Computed values

Ba2Ir3AgSn4 in P-4m2, neutral Ir interstitial, 30-atom cell
functional: PBEsol
electronic DOS in a window of about ±0.4 eV centered on the Fermi energy: 0.626 states/eV per atom

CuO in P42/mmc, No. 131, Au on the Cu site, on 1 of 16 sublattice sites
functional: r2SCAN+SOC
electronic DOS in a window of about ±0.4 eV centered on the Fermi energy: 0.556 states/eV per atom

La2Rh3ZnP4 in P-4m2, No. 115, neutral vacancy on the Rh sublattice (5-fold site), 30-atom supercell
functional: HSE06
electronic DOS in a window of about ±0.4 eV centered on the Fermi energy: 0.259 states/eV per atom

MgLaZn2In in I-4m2, Pb substituting for In, 1 in 5
functional: r2SCAN
electronic DOS in a window of about ±0.4 eV centered on the Fermi energy: 0.459 states/eV per atom

L10 AuCu in P4/mmm, No. 123, Mn on the Cu site, on 1 of 16 sublattice sites
functional: r2SCAN
electronic DOS in a window of about ±0.4 eV centered on the Fermi energy: 0.284 states/eV per atom
spin polarisation in the vicinity of the Fermi level: -5.78 %
total magnetization of the cell: 4.571 μB
highest spin moment of any atom: 4.276 μB

Pt3TeS2Se3 in Cm, No. 8, neutral vacancy on the S sublattice (site 2 of 2), 27-atom supercell
functional: BEEF-vdW
electronic DOS in a window of about ±0.4 eV centered on the Fermi energy: 0.297 states/eV per atom

Ti4TaW13 in P3m1, No. 156, two dopants in close proximity
functional: vdW-DF-cx
electronic DOS in a window of about ±0.4 eV centered on the Fermi energy: 0.789 states/eV per atom

SrAu2In in R-3m, Pb substituting for In, 1 in 8
functional: HISS
electronic DOS in a window of about ±0.4 eV centered on the Fermi energy: 0.381 states/eV per atom

Au3Sb2 in Ibam, Sn substituting for Sb, 1 in 12
functional: PBEsol
electronic DOS in a window of about ±0.4 eV centered on the Fermi energy: 0.402 states/eV per atom

Ba2SrGe6 in Immm, K substituting for Sr, 1 in 4
functional: r2SCAN+SOC
electronic DOS in a window of about ±0.4 eV centered on the Fermi energy: 0.273 states/eV per atom

Hf2ZrAgN in P2/m, No. 10, C on the N site, on 1 of 6 sublattice sites
functional: PBEsol
electronic DOS in a window of about ±0.4 eV centered on the Fermi energy: 0.534 states/eV per atom

Ru3Ir in P-6m2, Au substituting for Ru (next to 3 Ir and 9 Ru), 1 in 27
functional: HSE06
electronic DOS in a window of about ±0.4 eV centered on the Fermi energy: 0.633 states/eV per atom

TaNb3W2C3 in P3m1
functional: r2SCAN+SOC
electronic DOS in a window of about ±0.4 eV centered on the Fermi energy: 0.362 states/eV per atom

ζ′-Au5Sn, Cu on the Au site (next to 10 Au and 2 Sn), on 1 of 20 sublattice sites
functional: SOGGA
electronic DOS in a window of about ±0.4 eV centered on the Fermi energy: 0.294 states/eV per atom

Y8Ge5Te in I-4, No. 82, Sb on the Ge site (site 1 of 2), on 1 of 10 sublattice sites
functional: r2SCAN+rVV10+SOC
electronic DOS in a window of about ±0.4 eV centered on the Fermi energy: 0.706 states/eV per atom

Pd2Sn in P-62m, Pb substituting for Sn (11-fold site), 16.7% Pb
functional: r2SCAN
electronic DOS in a window of about ±0.4 eV centered on the Fermi energy: 0.280 states/eV per atom

Mg6In2Ga in P-62m, No. 189, Zn on the In site, on 1 of 6 sublattice sites
functional: revTPSS
remark: doubtful
electronic DOS in a window of about ±0.4 eV centered on the Fermi energy: 0.320 states/eV per atom

Ca2CoNi3As4 in C222
functional: r2SCAN
electronic DOS in a window of about ±0.4 eV centered on the Fermi energy: 0.465 states/eV per atom
spin polarisation in the vicinity of the Fermi level: -8.44 %
highest spin moment of any atom: 1.506 μB

In2Al in Fddd
functional: r2SCAN
remark: doubtful
electronic DOS in a window of about ±0.4 eV centered on the Fermi energy: 0.381 states/eV per atom

Al, Ta substitutional, 3.7% Ta substitution
functional: PBEsol
electronic DOS in a window of about ±0.4 eV centered on the Fermi energy: 0.431 states/eV per atom

Pt13Ag3 in P-6m2, No. 187
functional: PBEsol
electronic DOS in a window of about ±0.4 eV centered on the Fermi energy: 1.091 states/eV per atom

AlB2 in P6/mmm, No. 191, Au on the Al site, 6.25% Au substitution
functional: HSE06
electronic DOS in a window of about ±0.4 eV centered on the Fermi energy: 0.117 states/eV per atom

Cr2TiHf2N5 in R-3m, neutral Hf-on-Ti antisite, 40-atom cell
functional: r2SCAN
electronic DOS in a window of about ±0.4 eV centered on the Fermi energy: 0.281 states/eV per atom
spin polarisation in the vicinity of the Fermi level: -1.52 %
total magnetization of the cell: 22.02 μB
highest spin moment of any atom: 2.495 μB

CaC6 in P63/mmc, No. 194
functional: rVV10
electronic DOS in a window of about ±0.4 eV centered on the Fermi energy: 0.217 states/eV per atom